Relaxed structures from a DFT study of Cu on Si's site at the Si core of the Lomer edge dislocation in SiC (F-43m)

They can include metastable forms and reference structures, such as a clean host or a free molecule. Learned potentials proposed many of the starting structures, and made any amorphous part.

The defect in the dipole's cell (C280CuSi279, charge -1, net moment 2 μB), relaxed in r2SCAN:
560
Lattice="15.3561 -15.482 -1.5404 15.3562 15.482 1.5401 0 0 12.3218" pbc="T T T"
Si 15.309 -13.824 -0.001
C 13.912 -12.654 0.001
C 16.961 -12.73 0
Si 18.83 -9.453 -0.003
Si 15.747 -9.4 -0.001
Si 12.737 -9.319 0
Si 9.729 -9.206 0.001
C 20.436 -8.365 -0.002
C 14.276 -8.265 0.001
C 17.314 -8.309 0
C 8.188 -8.193 0.001
C 11.27 -8.206 0.001
Si 6.647 -5.156 0
Si 9.724 -5.156 0
Si 12.731 -5.066 0
Si 15.73 -4.989 0
Si 18.821 -4.954 0
Si 21.966 -4.887 0
Si 25.121 -4.885 0
C 8.186 -4.174 -0.001
C 5.174 -4.059 0.001
C 11.194 -4.052 -0.001
C 14.163 -3.904 0
C 17.215 -3.862 0
C 20.339 -3.795 0
C 26.746 -3.793 0.001
C 23.542 -3.696 0
Si 7.014 -1.019 -0.018
Si 9.324 -1.012 -0.006
Si 4.154 -0.684 0.007
Si 12.191 -0.665 -0.001
Si 1.115 -0.586 0
Si 15.248 -0.58 0
Si 18.354 -0.517 0.001
Si 28.727 -0.518 0
Si 21.549 -0.367 0
Si 25.535 -0.367 0
C 5.798 0.311 0.065
C 15.062 -14.909 1.541
Si 14.072 -11.566 1.54
Si 17.121 -11.637 1.539
C 18.757 -10.565 1.541
C 15.662 -10.491 1.541
C 12.676 -10.375 1.541
Si 8.187 -7.179 1.541
Si 11.271 -7.184 1.541
Si 14.285 -7.195 1.54
Si 17.325 -7.197 1.54
Si 20.437 -7.215 1.539
Si 23.544 -7.217 1.539
C 6.641 -6.174 1.541
C 9.734 -6.173 1.541
C 12.776 -6.115 1.54
C 15.787 -6.083 1.54
C 18.868 -6.081 1.54
C 21.988 -6.042 1.54
Si 8.185 -3.165 1.536
Si 5.244 -3.013 1.539
Si 11.118 -3.005 1.538
Si 14.037 -2.818 1.54
Si 17.095 -2.76 1.541
Si 20.255 -2.67 1.541
Si 26.829 -2.669 1.541
Si 23.542 -2.541 1.541
C 6.767 -2.048 1.539
C 9.598 -2.035 1.534
C 3.907 -1.774 1.548
C 12.445 -1.753 1.539
C 15.465 -1.67 1.541
C 18.559 -1.613 1.541
C 28.522 -1.615 1.541
C 21.77 -1.483 1.541
C 25.313 -1.483 1.541
Si 6.203 1.421 1.516
Si 10.14 1.44 1.536
Si 3.038 1.587 1.535
Si 13.329 1.6 1.539
Si 16.419 1.662 1.54
Si 19.439 1.757 1.541
Si 27.646 1.756 1.54
Si 22.254 2.084 1.541
Si 24.832 2.084 1.541
C 8.215 2.406 1.534
C 4.765 2.651 1.545
C 11.605 2.658 1.54
C 14.768 2.758 1.541
C 17.818 2.829 1.541
C 20.702 3.047 1.541
C 26.384 3.047 1.541
C 23.543 3.321 1.541
Si 6.63 5.922 1.53
Si 9.768 5.949 1.541
Si 12.91 6.042 1.542
Si 15.987 6.086 1.541
Si 18.996 6.164 1.541
Si 22.003 6.276 1.541
C 8.191 7.104 1.54
C 11.309 7.137 1.546
C 14.423 7.18 1.542
C 17.457 7.218 1.541
C 20.462 7.276 1.541
Si 18.994 10.412 1.541
Si 12.911 10.533 1.542
Si 15.997 10.492 1.541
C 14.512 11.62 1.541
C 17.56 11.571 1.542
Si 15.312 -13.823 3.081
C 13.913 -12.654 3.081
C 16.965 -12.728 3.081
Si 15.746 -9.399 3.081
Si 18.827 -9.449 3.081
Si 12.736 -9.319 3.081
Si 9.729 -9.206 3.081
C 20.433 -8.361 3.081
C 14.275 -8.264 3.081
C 17.312 -8.307 3.081
C 8.188 -8.193 3.081
C 11.27 -8.206 3.081
Si 6.649 -5.156 3.08
Si 9.725 -5.155 3.08
Si 12.732 -5.067 3.08
Si 15.73 -4.989 3.081
Si 18.821 -4.955 3.081
Si 21.965 -4.887 3.081
Si 25.12 -4.885 3.081
C 8.187 -4.171 3.079
C 5.176 -4.058 3.081
C 11.194 -4.052 3.079
C 14.164 -3.905 3.081
C 17.215 -3.863 3.081
C 20.339 -3.795 3.081
C 26.746 -3.793 3.081
C 23.542 -3.697 3.081
Si 7.031 -1.036 3.077
Si 9.333 -1.031 3.079
Si 4.17 -0.684 3.079
Si 12.195 -0.673 3.08
Si 1.121 -0.586 3.08
Si 15.249 -0.582 3.081
Si 18.354 -0.517 3.081
Si 28.73 -0.518 3.081
Si 21.549 -0.367 3.081
Si 25.536 -0.367 3.081
C 5.887 0.374 3.085
C 10.482 0.38 3.081
C 2.791 0.51 3.081
C 13.579 0.516 3.081
C 16.666 0.575 3.081
C 19.761 0.671 3.081
C 27.323 0.671 3.081
C 22.724 1.067 3.081
C 24.361 1.067 3.081
Si 8.194 3.567 3.073
Si 4.905 3.753 3.079
Si 11.471 3.761 3.08
Si 14.61 3.85 3.081
Si 17.659 3.918 3.081
Si 20.61 4.1 3.081
Si 26.478 4.1 3.081
Si 23.544 4.287 3.081
C 6.598 4.773 3.079
C 9.786 4.784 3.081
C 12.976 4.922 3.081
C 16.07 4.993 3.081
C 19.056 5.108 3.081
C 22.014 5.269 3.081
C 25.073 5.269 3.081
Si 11.301 8.279 3.083
Si 14.408 8.29 3.082
Si 17.445 8.287 3.081
Si 20.46 8.298 3.081
C 9.743 9.443 3.081
C 12.866 9.409 3.083
C 15.943 9.399 3.082
C 18.953 9.364 3.082
Si 14.632 12.722 3.081
Si 17.681 12.654 3.085
C 16.256 13.806 3.082
C 15.062 -14.909 4.621
Si 14.072 -11.566 4.622
Si 17.121 -11.637 4.623
C 18.757 -10.565 4.621
C 15.662 -10.491 4.621
C 12.676 -10.374 4.621
Si 8.188 -7.179 4.621
Si 11.271 -7.183 4.621
Si 14.285 -7.195 4.621
Si 17.325 -7.197 4.622
Si 20.437 -7.215 4.623
Si 23.544 -7.217 4.623
C 6.642 -6.173 4.621
C 9.734 -6.172 4.621
C 12.776 -6.115 4.621
C 15.787 -6.083 4.621
C 18.868 -6.081 4.622
C 21.988 -6.042 4.622
Si 8.186 -3.168 4.621
Si 5.248 -3.014 4.621
Si 11.121 -3.009 4.621
Si 14.039 -2.819 4.621
Si 17.095 -2.76 4.621
Si 20.255 -2.671 4.621
Si 26.83 -2.669 4.621
Si 23.543 -2.542 4.621
C 6.768 -2.046 4.621
C 9.601 -2.042 4.621
C 3.923 -1.763 4.621
C 12.446 -1.755 4.621
C 15.465 -1.67 4.621
C 18.559 -1.613 4.621
C 28.525 -1.614 4.621
C 21.77 -1.483 4.621
C 25.314 -1.482 4.621
Si 6.229 1.432 4.621
Si 10.141 1.436 4.621
Si 3.045 1.592 4.621
Si 13.328 1.599 4.621
Si 16.418 1.662 4.621
Si 19.439 1.757 4.621
Si 27.648 1.757 4.621
Si 22.254 2.084 4.621
Si 24.832 2.084 4.621
C 8.194 2.407 4.621
C 4.775 2.653 4.621
C 11.6 2.656 4.621
C 14.766 2.757 4.621
C 17.817 2.829 4.621
C 20.701 3.047 4.621
C 26.385 3.047 4.621
C 23.543 3.321 4.621
Si 6.625 5.932 4.621
Si 9.757 5.94 4.621
Si 12.905 6.039 4.621
Si 15.985 6.085 4.621
Si 18.995 6.164 4.621
Si 22.003 6.276 4.621
C 8.188 7.104 4.621
C 11.302 7.129 4.621
C 14.419 7.177 4.621
C 17.456 7.217 4.621
C 20.462 7.276 4.621
Si 18.995 10.411 4.621
Si 12.912 10.534 4.622
Si 15.997 10.491 4.622
C 14.514 11.621 4.622
C 17.56 11.569 4.624
Si 15.309 -13.824 6.163
C 13.912 -12.654 6.161
C 16.961 -12.73 6.162
Si 18.83 -9.453 6.164
Si 15.747 -9.4 6.162
Si 12.737 -9.319 6.162
Si 9.729 -9.206 6.161
C 20.436 -8.365 6.164
C 14.275 -8.264 6.161
C 17.314 -8.309 6.162
C 8.188 -8.193 6.161
C 11.27 -8.206 6.161
Si 6.649 -5.156 6.162
Si 9.725 -5.155 6.162
Si 12.732 -5.067 6.162
Si 15.73 -4.989 6.162
Si 18.821 -4.954 6.162
Si 21.966 -4.887 6.162
Si 25.121 -4.885 6.161
C 8.187 -4.171 6.163
C 5.176 -4.058 6.161
C 11.194 -4.052 6.163
C 14.164 -3.905 6.162
C 17.215 -3.862 6.162
C 20.339 -3.795 6.162
C 26.746 -3.793 6.161
C 23.542 -3.697 6.161
Si 7.031 -1.036 6.165
Si 9.333 -1.031 6.164
Si 4.17 -0.684 6.164
Si 12.195 -0.673 6.162
Si 1.121 -0.587 6.163
Si 15.249 -0.582 6.162
Si 18.354 -0.517 6.162
Si 28.73 -0.518 6.162
Si 21.549 -0.367 6.161
Si 25.536 -0.367 6.161
C 5.887 0.374 6.157
C 10.482 0.38 6.162
C 2.791 0.51 6.162
C 13.579 0.516 6.162
C 16.666 0.575 6.161
C 19.761 0.671 6.161
C 27.323 0.671 6.161
C 22.724 1.067 6.161
C 24.361 1.067 6.161
Si 8.194 3.567 6.169
Si 4.905 3.753 6.164
Si 11.471 3.761 6.163
Si 14.61 3.85 6.162
Si 17.659 3.918 6.162
Si 20.61 4.1 6.161
Si 26.478 4.1 6.161
Si 23.544 4.287 6.161
C 6.598 4.772 6.164
C 9.785 4.784 6.161
C 12.976 4.922 6.161
C 16.07 4.993 6.161
C 19.056 5.108 6.161
C 22.014 5.269 6.161
C 25.073 5.269 6.161
Si 11.301 8.279 6.16
Si 14.407 8.289 6.161
Si 17.445 8.287 6.161
Si 20.46 8.298 6.161
C 9.743 9.443 6.161
C 12.866 9.408 6.16
C 15.942 9.397 6.161
C 18.954 9.363 6.161
Si 14.634 12.722 6.162
Si 17.687 12.657 6.161
C 16.262 13.809 6.162
C 15.052 -14.912 7.701
Si 14.071 -11.566 7.703
Si 17.121 -11.641 7.706
C 18.76 -10.571 7.702
C 15.662 -10.492 7.702
C 12.675 -10.374 7.702
Si 8.188 -7.179 7.702
Si 11.271 -7.184 7.702
Si 14.286 -7.195 7.702
Si 17.325 -7.198 7.702
Si 20.437 -7.216 7.703
Si 23.546 -7.218 7.703
C 6.641 -6.174 7.702
C 9.734 -6.173 7.702
C 12.776 -6.115 7.702
C 15.787 -6.083 7.702
C 18.868 -6.081 7.702
C 21.989 -6.042 7.702
Si 8.185 -3.165 7.707
Si 5.244 -3.013 7.703
Si 11.118 -3.005 7.705
Si 14.037 -2.818 7.702
Si 17.095 -2.76 7.702
Si 20.255 -2.67 7.702
Si 26.829 -2.669 7.701
Si 23.543 -2.542 7.702
C 6.767 -2.048 7.704
C 9.598 -2.035 7.709
C 3.907 -1.774 7.695
C 12.445 -1.753 7.703
C 15.465 -1.67 7.702
C 18.559 -1.613 7.702
C 28.522 -1.615 7.701
C 21.77 -1.483 7.702
C 25.313 -1.483 7.701
Si 6.203 1.421 7.726
Si 10.14 1.44 7.707
Si 3.038 1.587 7.708
Si 13.329 1.6 7.703
Si 16.419 1.662 7.702
Si 19.439 1.757 7.702
Si 27.646 1.756 7.702
Si 22.254 2.084 7.702
Si 24.832 2.084 7.702
C 8.215 2.406 7.709
C 4.765 2.651 7.698
C 11.605 2.658 7.702
C 14.768 2.758 7.702
C 17.818 2.829 7.702
C 20.702 3.047 7.702
C 26.384 3.047 7.702
C 23.543 3.321 7.702
Si 6.63 5.922 7.712
Si 9.768 5.949 7.701
Si 12.91 6.042 7.701
Si 15.987 6.086 7.702
Si 18.996 6.164 7.702
Si 22.004 6.276 7.702
C 8.191 7.104 7.703
C 11.309 7.137 7.697
C 14.423 7.179 7.701
C 17.458 7.218 7.701
C 20.463 7.276 7.701
Si 18.995 10.411 7.701
Si 12.911 10.533 7.701
Si 15.997 10.491 7.7
C 14.514 11.62 7.701
C 17.56 11.569 7.699
Si 15.303 -13.824 9.242
C 13.905 -12.655 9.242
C 16.944 -12.737 9.242
Si 18.831 -9.456 9.242
Si 15.747 -9.4 9.242
Si 12.737 -9.319 9.242
Si 9.729 -9.206 9.242
C 20.436 -8.365 9.242
C 14.276 -8.265 9.242
C 17.315 -8.31 9.242
C 8.188 -8.193 9.242
C 11.27 -8.206 9.242
Si 6.647 -5.156 9.242
Si 9.724 -5.156 9.243
Si 12.731 -5.066 9.243
Si 15.73 -4.989 9.242
Si 18.821 -4.954 9.242
Si 21.966 -4.887 9.242
Si 25.121 -4.885 9.242
C 8.186 -4.174 9.243
C 5.174 -4.059 9.242
C 11.194 -4.052 9.243
C 14.163 -3.904 9.242
C 17.215 -3.862 9.242
C 20.339 -3.795 9.242
C 26.746 -3.793 9.242
C 23.543 -3.696 9.242
Si 9.324 -1.012 9.248
Si 4.154 -0.684 9.235
Si 12.191 -0.665 9.243
Si 1.115 -0.586 9.242
Si 15.248 -0.58 9.242
Si 18.354 -0.517 9.242
Si 28.727 -0.518 9.242
Si 21.549 -0.367 9.242
Si 25.535 -0.367 9.242
C 5.798 0.311 9.177
C 10.487 0.388 9.247
C 2.766 0.501 9.241
C 13.582 0.517 9.243
C 16.668 0.575 9.242
C 19.762 0.671 9.242
C 27.319 0.67 9.242
C 22.724 1.067 9.242
C 24.36 1.067 9.242
Si 11.487 3.767 9.244
Si 14.617 3.852 9.243
Si 17.662 3.918 9.242
Si 20.611 4.1 9.242
Si 26.477 4.1 9.242
Si 23.544 4.287 9.242
C 9.812 4.807 9.23
C 12.988 4.927 9.24
C 16.075 4.994 9.242
C 19.058 5.109 9.242
C 22.015 5.27 9.242
C 25.073 5.27 9.242
Si 11.302 8.278 9.241
Si 14.409 8.29 9.241
Si 17.445 8.287 9.242
Si 20.46 8.298 9.242
C 9.744 9.443 9.242
C 12.867 9.408 9.241
C 15.944 9.399 9.241
C 18.954 9.364 9.241
Si 14.632 12.722 9.242
Si 17.681 12.654 9.238
C 16.256 13.806 9.241
Si 7.014 -1.019 9.26
Si 8.25 3.558 9.267
Si 4.913 3.72 9.257
C 6.613 4.755 9.252
C 15.052 -14.912 10.782
Si 14.071 -11.566 10.781
Si 17.121 -11.641 10.777
C 18.76 -10.571 10.782
C 15.662 -10.492 10.782
C 12.675 -10.374 10.782
Si 8.187 -7.179 10.782
Si 11.271 -7.184 10.782
Si 14.286 -7.195 10.782
Si 17.325 -7.198 10.781
Si 20.437 -7.216 10.78
Si 23.546 -7.217 10.781
C 6.641 -6.174 10.782
C 9.734 -6.174 10.782
C 12.776 -6.116 10.782
C 15.787 -6.083 10.782
C 18.868 -6.081 10.782
C 21.989 -6.042 10.782
Si 8.183 -3.166 10.782
Si 5.239 -3.013 10.782
Si 11.116 -3.003 10.782
Si 14.036 -2.816 10.782
Si 17.094 -2.76 10.782
Si 20.255 -2.67 10.782
Si 26.829 -2.669 10.782
Si 23.543 -2.542 10.782
C 6.763 -2.054 10.782
C 9.594 -2.035 10.782
C 3.909 -1.768 10.782
C 12.443 -1.752 10.782
C 15.464 -1.67 10.782
C 18.559 -1.613 10.782
C 28.521 -1.615 10.782
C 21.77 -1.482 10.782
C 25.312 -1.483 10.782
Cu 6.422 1.475 10.782
Si 10.152 1.489 10.782
Si 3.037 1.587 10.782
Si 13.338 1.608 10.782
Si 16.423 1.663 10.782
Si 19.441 1.757 10.782
Si 27.643 1.757 10.782
Si 22.254 2.084 10.782
Si 24.831 2.084 10.782
C 8.428 2.457 10.782
C 4.667 2.642 10.782
C 11.646 2.66 10.782
C 14.781 2.758 10.782
C 17.822 2.829 10.782
C 20.703 3.048 10.782
C 26.382 3.048 10.782
C 23.543 3.321 10.782
Si 6.631 5.921 10.782
Si 9.771 5.946 10.782
Si 12.913 6.042 10.782
Si 15.989 6.086 10.782
Si 18.996 6.164 10.782
Si 22.004 6.276 10.782
C 8.194 7.104 10.782
C 11.312 7.136 10.782
C 14.425 7.18 10.782
C 17.458 7.219 10.782
C 20.463 7.276 10.782
Si 18.994 10.412 10.782
Si 12.911 10.533 10.782
Si 15.998 10.492 10.782
C 14.513 11.62 10.782
C 17.56 11.571 10.781
C 10.487 0.388 12.317
C 2.766 0.501 12.323
C 13.582 0.517 12.322
C 16.668 0.575 12.322
C 19.762 0.671 12.322
C 27.319 0.67 12.322
C 22.724 1.067 12.322
C 24.36 1.067 12.322
Si 8.25 3.558 12.297
Si 4.913 3.72 12.308
Si 11.487 3.767 12.32
Si 14.617 3.852 12.322
Si 17.662 3.918 12.322
Si 20.611 4.1 12.322
Si 26.477 4.1 12.322
Si 23.544 4.287 12.322
C 6.613 4.755 12.312
C 9.812 4.807 12.334
C 12.988 4.928 12.324
C 16.075 4.994 12.323
C 19.058 5.109 12.322
C 22.015 5.27 12.322
C 25.073 5.27 12.322
Si 11.302 8.279 12.323
Si 14.409 8.29 12.323
Si 17.445 8.287 12.323
Si 20.459 8.298 12.322
C 9.744 9.443 12.323
C 12.867 9.409 12.323
C 15.943 9.399 12.323
C 18.953 9.364 12.323
Si 14.631 12.722 12.323
Si 17.683 12.658 12.322
C 16.254 13.806 12.322
